Calculated properties

AuBi2Pd in P-3m1, trigonal, at p = 2 GPa
functional: DFT-r2SCAN
elastic constant C13: 73.79 GPa
elastic constant C33: 160.2 GPa
elastic constant C44: 27.07 GPa
Poisson's ratio (Voigt–Reuss–Hill average): 0.392
longitudinal wave velocity of the polycrystalline aggregate: 3.212 km/s
transverse elastic wave velocity in the polycrystal: 1.356 km/s

FeMn4Ni4Pt in P4mm, tetragonal
functional: DFT-PBEsol
elastic constant C13: 157.2 GPa
elastic constant C33: 173.0 GPa
elastic constant C44: 120.8 GPa
largest single-site spin moment (m_max): 3.440 μ_B
Poisson's ratio (Voigt–Reuss–Hill average): 0.360

Al5PdTb in P4/mmm, tetragonal
functional: DFT-PBEsol
elastic constant C13: 52.04 GPa
elastic constant C33: 195.0 GPa
elastic constant C44: 61.25 GPa
largest single-site spin moment (m_max): 5.899 μ_B
Poisson's ratio (Voigt–Reuss–Hill average): 0.219
longitudinal wave velocity of the polycrystalline aggregate: 5.851 km/s

Ca2TeCl2 in P-3m1
functional: DFT (LDA)
elastic constant C13: 40.66 GPa
elastic constant C33: 60.82 GPa
elastic constant C44: 35.45 GPa
Poisson's ratio (Voigt–Reuss–Hill average): 0.310
longitudinal wave velocity of the polycrystalline aggregate: 4.621 km/s
transverse elastic wave velocity in the polycrystal: 2.422 km/s

YOBr in R-3m
functional: rev-vdW-DF2
elastic constant C13: 13.33 GPa
elastic constant C33: 41.00 GPa
elastic constant C44: 7.55 GPa
Poisson's ratio (Voigt–Reuss–Hill average): 0.291

Ni7Pt2 in P-62m
functional: DFT-PBEsol
elastic constant C13: 144.6 GPa
elastic constant C33: 389.7 GPa
elastic constant C44: 27.47 GPa
largest single-site spin moment (m_max): 0.787 μ_B
Poisson's ratio (Voigt–Reuss–Hill average): 0.405
longitudinal wave velocity of the polycrystalline aggregate: 4.828 km/s

InSe3Y in R3m, rhombohedral
functional: r2SCAN+D3(BJ)
elastic constant C13: 16.83 GPa
elastic constant C33: 47.06 GPa
elastic constant C44: 13.16 GPa
Poisson's ratio (Voigt–Reuss–Hill average): 0.275

RuGa2 in P4/mmm
functional: DFT-PBEsol
elastic constant C13: 123.9 GPa
elastic constant C33: 225.0 GPa
elastic constant C44: 36.89 GPa
Poisson's ratio (Voigt–Reuss–Hill average): 0.340
longitudinal wave velocity of the polycrystalline aggregate: 4.778 km/s
transverse elastic wave velocity in the polycrystal: 2.353 km/s